Calculated properties

MgZnO2 (Pmc21) with Ce on 6.25% of the Mg sites (1.3×10²¹ cm⁻³), ordered alloy, periodic array of neutral dopants, at the undoped r2SCAN lattice, no spin-orbit coupling
functional: HSE06 on r2SCAN geometries
remark: not checked against measurements
mean energy of the majority-spin Ce f level in the conduction band (above the valence band edge): 6.26 eV
bottom of the majority-spin Ce f level in the conduction band (above the valence band edge): 6.04 eV
top of the majority-spin Ce f level in the conduction band (above the valence band edge): 6.49 eV
filling of the majority-spin Ce f level in the conduction band: 0.0 %
share on Ce of the majority-spin Ce f level in the conduction band: 38 %